First-principles data

| Crystal | Symmetry | Case | measured | Functional | Result |
|---|---|---|---|---|---|
| Ga₈Bi₃Sb₅ | P1 | - | - | r²SCAN+rVV10 | volumetric mass density 6.30 g/cc; formation energy with respect to competing phases 5 meV per atom; E_coh 2.99 eV atom⁻¹; electronic DOS g(E_F) 0.00 per eV per atom |
| TaW₂Si₆ | I4/mmm | - | - | r2SCAN | shear elastic modulus 187 GPa; Young's modulus E 437 GPa |
| zinc-blende germanium carbide | - | temperature: 300 | - | r²SCAN+rVV10 | largest eigenvalue of κ_lat (r2SCAN, phonon BTE, T = 300 K) 275.27 W/m·K; directionally averaged lattice thermal conductivity κ_l at 300 K for a monoisotopic composition (Peierls–Boltzmann equation, r2SCAN) 1120.81 W/m·K; r2SCAN BTE 4ph share of heat-carrying phonon scattering at T = 300 K 2.0 %; r2SCAN BTE mean free path Λ_50 at 50% thermal conductivity accumulation at 300 K 373.8 nm; r2SCAN phonon thermal conductivity in the a direction at 300 K from Boltzmann transport theory 275.27 W/m·K; component of the lattice thermal conductivity tensor along b at 300 K (DFT-r2SCAN, BTE) 275.27 W/m·K |
| ScZr₅Ni₃ | Fmmm | - | - | r2SCAN | calculated electronic band gap 0.00 eV |
| ScZr4Pd5Pt10 | P4/mmm | - | - | revTPSS | ΔH_f -1.01 eV atom⁻¹ |
| Ni₆ZrO₈ | Fm-3m | - | - | r2SCAN | atomic volume 11.8 A^3/atom |
| Rb₄Bi₄O₁₁F | I4/mmm | - | - | r²SCAN+rVV10, from the Fermi surface | mean plasma energy ħω_p 2.97 eV |
| cesium orthovanadate (Cs₃VO₄) | Pmmn | - | - | r2SCAN | volumetric mass density 4.59 g/cc; formation energy with respect to competing phases 8 meV per atom; E_coh 4.61 eV atom⁻¹ |
| CaSiAs₂ | I-42d | - | - | r2SCAN | atomic volume 24.2 A^3/atom |
| CoNi₂ | Cmcm | - | - | phonons alone in PBEsol, with the spins held in order, at 300 K | electron mean free path due to electron-phonon scattering at 300 K 62.1 nm; ρ_ph(300 K) 2.22 μΩ cm |
| rock-salt tantalum monocarbide | Fm-3m | - | shear modulus = 220 GPa (B1, 300 K), Young's modulus = 560 GPa | r2SCAN | shear elastic modulus 232 GPa; Young's modulus E 567 GPa |
| TcGe | P2₁3 | spin-orbit: if heavy | - | linear response in r²SCAN | electron-phonon coupling parameter λ_el-ph 0.56 |